Task: estimate the GGA-PBEsol result for AlBa3In3Pt3Zn2 (Cm, No. 8) (remark: doubtful).
Answer: alloy formation enthalpy from the R3m parent compounds BaPtZnIn and BaPtAlIn -4.946 meV/atom